First-principles data

formula & space group & case & theory & remark & result \\
\hline
hydrogen-occupied oxygen vacancy (one H) in a-In-Ga-Zn-O, metal atomic ratio In:Ga:Zn = 1:3:2 & - & -1 charge state, H–Ga bond length 1.57 Å, shortest H···O distance 2.48 Å & r²SCAN & a learned potential made the glass; this method's wavenumbers just missed their lab check & frequency of the highest harmonic H mode 1910 cm⁻¹; Bader charge of the hydrogen atom -0.47 e \\
antipolar orthorhombic (Pbca) HfO$_{2}$ co-doped with 12.5 cat.% In and 12.5 cat.% Ta & - & σ = 0, single SQS configuration, Hf$_{24}$In$_{4}$Ta$_{4}$O$_{64}$ & r²SCAN & not checked against measurements & calculated band gap E$_{g}$ (counting any defect levels) 4.1 eV \\
the gas-phase dissociative ionization e⁻ + Ir(acac) → Ir⁺ + acac + 2 e⁻ & - & acac: acetylacetonato & r2SCAN-D4//ωB97X-D3(BJ) & not checked against measurements; includes a large, rough spin-orbit shift; a ground state's spin is unsure & thermodynamic threshold energy at 0 K 12.27 eV \\
clean Mo(110) surface & - & MoCl5 adsorbed on a full inhibitor layer of butyl(dimethylamino)dimethylsilane (bound by SiMe2(nBu)(NMe2) → SiC8H20N* + ½ H2; 2.0 per nm²), less one molecule per cell,, A = 1.54 nm² per cell & optB88-vdW//r2SCAN+rVV10 & not checked against measurements & energy of molecular adsorption, with negative values meaning bound -6.22 eV \\
wurtzite-type Zn$_{0.67}$Mg$_{0.33}$O containing 4.17 at.% substitutional sulfur on an anion basis & - & σ = 0, single SQS configuration, Zn$_{32}$Mg$_{16}$O$_{46}$S$_{2}$ & PBEsol & not checked against measurements & static relative permittivity ε$_{r}$ normal to c at constant strain 8.14; static dielectric constant along c at fixed strain 9.26 \\
otherwise bare Si(111) (2×2) adatom surface & - & reaction H* + H* → H2(g) (recombinative desorption) at an adatom and the nearest rest atom (Si-H and Si-H), A = 1.54 nm² per surface cell & HSE06-D3(BJ)//r2SCAN+rVV10 & r2SCAN+rVV10 missed its lab check on barriers & ΔE‡ 2.38 eV; reverse barrier from the adsorbed products 0.64 eV \\
gas-phase reaction Mo((CH3)3CN)2(N(CH3)2)2 → Mo((CH3)3CN)2(N(CH3)2) + N(CH3)2 & - & - & a collision-limit estimate on ωB97M-V//PBE0-D3(BJ) with Lindemann falloff & not checked against measurements & log k upper limit (base 10, k in s⁻¹) at 300 °C and 100 Pa N$_{2}$ -7.0 \\
W vacancy in a stack of monoclinic HfO2(010) between W(110) electrodes with 5.6 more O per nm² & - & in the interfacial atomic layer of the electrode at interface 1, 1 O and 10 W nearest neighbours, areal density 9.4×10¹³ cm⁻² & HSE06 & one site in one model; a hybrid's energy for a metal is a doubtful reference; not checked against measurements & formation energy at the electrode's Fermi level (against bcc W) 1.61 eV \\
reaction Ti(CH3)2Cp2* + H* → Ti(CH3)Cp2* + CH4* on Al-terminated Al3Ti(110) & - & - & optB88-vdW//rev-vdW-DF2 & the same calculation in rev-vdW-DF2 missed its lab check & ΔE‡ from the separately adsorbed reactants 1.38 eV \\
isolated nickel adatom on an unsupported 2H-MoSe$_{2}$ monolayer & - & - & HSE06 & such sites, shapes and spins missed their lab check & total spin magnetization for charge state +1 1 μB; d(Ni–Se) to the nearest neighbour at q = +1 2.34 angstrom; z(Ni) − z(outer atomic plane), charge state q = +1 1.26 angstrom; Bader partial charge on the Ni atom, cell charge +1 0.52 e; total spin magnetization for charge state 0 0.0 μB; d(Ni–Se) to the nearest neighbour at q = 0 2.22 angstrom \\
OH-terminated β-Ga$_{2}$O$_{3}$(010) with 5.8 terminal and 5.8 bridging hydroxyls per nm² & - & Si atom (in C3H9Si; bonded to 3 C, and to O of the surface) of the adsorbed product of the step O-H* + SiMe3(NMe2) → O-SiMe3* + HNMe2, adsorbate coverage of 0.73 per nm² & r2SCAN ΔSCF on r2SCAN+rVV10 geometries & not checked against measurements; the product may have lower forms & Si 2p3/2 XPS chemical shift vs. Si bonded to N and 3 C in gas-phase DMATMS -0.42 eV; initial-state part of the Si 2p3/2 shift (relative to Si bonded to N and 3 C in gaseous SiMe3(NMe2)) 0.38 eV; final-state (screening) part of the Si 2p3/2 shift (relative to Si bonded to N and 3 C in gaseous SiMe3(NMe2)) -0.80 eV \\
a-SiO$_{2}$ with a surface OH coverage of 4.1 per nm² & - & reaction butanal → C4H8O* (in which the surface's O-Si bond parts), supercell area 1.45 nm², p$_{gas}$ = 10 Pa & transition-state theory on ωB97M-V//r2SCAN+rVV10 & r2SCAN+rVV10 missed its lab check on sticking probabilities; one patch of a glass that a learned potential made; the slab has a lower form; with estimated vibrations & lg(r$_{net}$ / s⁻¹) per site, competing pathways excluded, T = 150 °C -12.4; lg(r$_{net}$ / s⁻¹) per site, competing pathways excluded, T = 250 °C -10.3; lg(r$_{net}$ / s⁻¹) per site, competing pathways excluded, T = 350 °C -8.9; lg(r$_{net}$ / s⁻¹) per site, competing pathways excluded, T = 450 °C -7.9 \\
Ru(0001)-(2×2) with 0.25 ML of O in hcp sites & - & C atom (bonded to 3 H and Si; C-Si 1.86 Å; one of 2 alike) of intact adsorbed SiMe3(NEt2), adsorbate coverage of 0.99 per nm² & PBEsol ΔSCF on r2SCAN+rVV10 geometries & not checked against measurements; the hole is probably overscreened in this small cell & core-level C 1s binding-energy shift (relative to C bonded to 3 H and Si in gaseous SiMe3(NEt2), after adding the adsorbate-free surface's work function) -0.07 eV \\
elementary step H$_{2}$* + F* → HF* + H* on tetragonal MoSi$_{2}$(112) with Si termination & - & - & harmonic transition-state theory on rev-vdW-DF2 & this method missed its lab check on barriers & lg(k$_{f}$/s⁻¹) at 200 °C, site-normalised, unit coverages -8.0; lg(k$_{f}$/s⁻¹) at 300 °C, site-normalised, unit coverages -5.0; lg(k$_{f}$/s⁻¹) at 400 °C, site-normalised, unit coverages -2.9; log10 of the site-normalized backward rate constant in s⁻¹ at unit coverages, 300 °C 6.0 \\
3-atom Ru nanocluster on the Ge(100)-(2×1) surface whose dimer atoms are each terminated by one H & - & lowest energy found, reactions with the surface allowed & r2SCAN+rVV10 & this method missed its lab check; it reacts with the surface, and a lower structure may well be missing & energy gain per atom on clustering of isolated adatoms (positive if clustering is favourable) 0.79 eV; formation energy per atom with respect to bulk metal 1.78 eV; per-atom atomization energy of the supported cluster, to free atoms and the bare surface 4.89 eV \\
TiO$_{2}$ (rutile phase, 8-f.u. supercell, 1 Ti replaced with Zr) & - & commensurately strained (110) film on MoO$_{2}$, single Cm domain at 0 K, indexed on the ideal rutile cell with a ≤ b, fixed-strain boundary conditions & PBEsol & the same calculation in r2SCAN+rVV10 missed its lab check; for one orientation of the dopants; the cell is polar, so this may be a frozen ferroelectric's response; undoped rutile TiO2 comes out much too soft & out-of-plane ε$_{r}$ between E = −1 and +1 MV/cm 88.2; induced out-of-plane polarisation at a field of 1 MV/cm 7.72 μC/cm²; electrostatic energy density stored at 1 MV/cm along the film normal 3.76 J/cm³ \\
β-silicon nitride & - & C–C complex (C$_{Si}$–C$_{Si}$), charge +1, spin 1/2, about Cs symmetry, nucleus: Si with 4 N at 1.73 to 1.79 Å, 1.79 Å from the atom with the most spin & DD-PBE0 on HSE06 geometries & the isotropic part lacks core polarization & ²⁹Si a$_{iso}$ 34.3 MHz; ²⁹Si anisotropic HFCC A$_{aniso}$ (A∥ = A$_{iso}$ + 2A_aniso) -0.63 MHz \\
the second transition state in the aqueous cleavage of the Si-N bond of Si(OH)F2-NHSiH3 (a cluster model of silicon nitride) by HF with H3O⁺ & - & 3 further explicit waters, etchant at 1 mol/L, its parts already together, associative path; at this point: 2 H transfers & B3LYP-D4/C-PCM & - & Si–N distance to the leaving group 1.781 angstrom; magnitude of the imaginary frequency ν‡ 926 cm⁻¹ \\
free pair of neutral sulfur and rhodium atoms & - & lowest state identified, spin-unrestricted SCF & scalar-relativistic PBE0 & unlike r2SCAN's & excess of α over β electrons at an interatomic distance of 0.9 Å 1 \\
the reaction AlH2(N(CH3)2)* → AlH(N(CH3)2)* + H* on Al/Rh-terminated RhAl(110) & - & - & harmonic transition-state theory on rev-vdW-DF2 & this method missed its lab check on barriers & log10 k$_{fwd}$ (s⁻¹) at 200 °C 12.9; log10 k$_{fwd}$ (s⁻¹) at 300 °C 13.0; log10 k$_{fwd}$ (s⁻¹) at 400 °C 13.0; log10 of the site-normalized backward rate constant in s⁻¹ at unit coverages, 300 °C 12.0; log10 of the reactive sticking coefficient at 300 °C 0.0 \\
protolytic elimination of HCl from TiCl$_{4}$ + N$_{2}$H$_{4}$ to form Ti(NH$_{2}$NH)Cl$_{3}$ in the gas phase & - & - & ωB97M-V//ωB97X-D3(BJ) & - & Eckart κ(T) for the highest transition state at T = 100 °C 1; Eckart κ(T) for the highest transition state at T = 200 °C 1; Eckart κ(T) for the highest transition state at T = 300 °C 1; Eckart κ(T) for the highest transition state at T = 400 °C 1 \\
C2H4 adsorbed on bare Ir(111) & - & coverage 0.98 per nm², intact & RPBE & - & d$_{min}$(C_ads-Ir_surf) 2.16 angstrom \\
gas-phase reaction MoOF4 + cyclo[NHSiH2NHSiH2] → MoO(cyclo[NSiH2NHSiH2])F3 + HF & - & second reactant: a molecular model of a silazane ring of two Si; surface modeled: silicon nitride & ωB97M-V//ωB97X-D3(BJ) & not checked against measurements; a structure keeps a stray imaginary mode & Δ$_{r}$H(298 K) 22.4 kJ mol⁻¹; ΔG$_{rxn}$ (100 °C, 1 bar) 27.9 kJ mol⁻¹; ΔG$_{rxn}$ (200 °C, 1 bar) 30.2 kJ mol⁻¹; ΔG$_{rxn}$ (300 °C, 1 bar) 32.5 kJ mol⁻¹; ΔG$_{rxn}$ (400 °C, 1 bar) 34.9 kJ mol⁻¹ \\
TS of the protolysis AlH(CH$_{3}$)$_{2}$(g) + H$_{2}$O$_{2}$(g) → Al(CH$_{3}$)$_{2}$(OOH)(g) + H$_{2}$(g) & - & singlet reaction channel & ωB97X-D3(BJ) & - & breaking aluminum–hydrogen bond distance 1.78 angstrom; Al-H Mayer bond order (breaking bond) 0.54; breaking hydrogen–oxygen bond distance 1.21 angstrom; H-O Mayer bond order (breaking bond) 0.43; incipient Al–O bond distance 1.95 angstrom; Mayer's bond order for the nascent aluminum-oxygen bond 0.58 \\
Sn(NMe2)4 adsorbed on W(110), with half a layer of O in threefold hollows (2×1) & - & coverage 0.88 per nm², intact & vdW-DF2 & at best metastable, as a reacted form is lower in r2SCAN+rVV10 & d$_{min}$(N_ads-W_surf) 2.44 angstrom \\
an O dangling bond (backed by one Si) with added H near the interface of SiO2 on Si0.75Ge0.25(001) strained to Si & - & 5.4 Å into the amorphous SiO2 from interface 1 & HISS & one site in one model; shallow levels aren't counted; a lower structure may be missing & lowest-energy charge state over the entire Si$_{0.75}$Ge$_{0.25}$ bandgap 0.00 e \\
[Hf(C$_{4}$H$_{4}$O$_{6}$)(H$_{2}$O)$_{6}$]²⁺ complex in water & - & square antiprismatic, singlet, ligand bound by 1 alcohol O and 1 carboxyl O, protonated at alcohol O and carboxyl O; ligand, in any protonation state: L-tartrate & B3LYP-D4/C-PCM with 12 explicit outer waters & - & mean bond length from Hf to the ligand's alcohol O 2.025 Å; average Hf–O bond distance for coordinated carboxy groups 2.211 angstrom; average Hf–OH₂ bond length 2.273 angstrom; number of H-bonds donated to outer-shell waters 11; number of H-bonds accepted from outer-shell waters 3 \\
polar orthorhombic (Pca21) HfO2 with Y on 12.5% of the cation sites and compensating vacancies on 3.12% of the O sites & - & (111) film at +2% biaxial strain, one quasi-random Hf28Y4O62 cell & HSE06 on r2SCAN+rVV10 geometries & not checked against measurements & calculated band gap E$_{g}$ (counting any defect levels) 5.4 eV \\
amorphous oxide with a metal composition of In:Ga:Zn = 2:1:1 & - & In atom (neighbours O at 2.08, 2.10, 2.20, 2.20, 2.22 and 2.35 Å; nearest metal Ga at 3.05 Å; 2.58 Å from the defect) at interstitial H (charge +1; as a hydroxyl; nearest metals Zn at 2.3 Å, In at 2.6 Å, In at 2.7 Å, In at 2.9 Å and In at 2.9 Å) & r²SCAN & not checked against measurements; a learned potential made the glass; without the cell's charged background, about 0.2 eV higher per unit of positive charge; with the core hole its sign may differ & initial-state chemical shift of the In 1s binding energy from its mean in the defect-free film 0.07 eV; In 1s binding energy shift without final-state effects, relative to the same atom in the absence of the defect 0.35 eV \\
vacuum-separated HfO$_{2}$ (100) slab containing 8 cation planes and constructed from the non-centrosymmetric orthorhombic structure (space group Pca2_1) & - & c as the polar axis, lateral cell dimensions optimized, areas of the unrelaxed slab, no adsorbates & LDA on r2SCAN+rVV10 geometries & not checked against measurements & surface energy σ (mean of both faces) 1.7 J m⁻²; relative energy with the bulk monoclinic (P21/c) phase set to zero 390.2 meV per cation; bulk energy difference ΔE, parent phase minus monoclinic (P21/c) phase 48.6 meV per cation; abs(E$_{vac}$(top face) − E$_{vac}$(bottom face)) 0.00 eV \\
otherwise H-covered AlN(0001)-2×2 with N adatoms & - & reaction NH2* + H* → NH3(g) (recombinative desorption) at an adatom and the nearest rest atom (N-H and Al-NH2), in-plane supercell area of 1.00 nm² & HSE06-D3(BJ)//r2SCAN+rVV10 & r2SCAN+rVV10 missed its lab check on barriers & reaction barrier 2.10 eV; reverse barrier from the adsorbed products 0.20 eV; effective barrier with desorption included (largest climb from any state to a later one along the reaction path) 3.71 eV \\
SrIrP & P2$_{1}$3, cubic & r2SCAN-optimized geometry & PBEsol + Boltzmann transport with a constant mean free path & not checked against measurements & Δρ$_{⊥}$/ρ$_{0}$ (orbital, averaged over three axes, Bλ = 100 T·nm) 0.79 %; Δρ$_{⊥}$/ρ$_{0}$ (orbital, averaged over three axes, Bλ = 1000 T·nm) 41 %; longitudinal orbital MR ratio [ρ(B) − ρ(0)]/ρ(0) at Bℓ = 100 T nm, three-axis mean 0.34 %; longitudinal orbital MR ratio [ρ(B) − ρ(0)]/ρ(0) at Bℓ = 1000 T nm, three-axis mean 10 % \\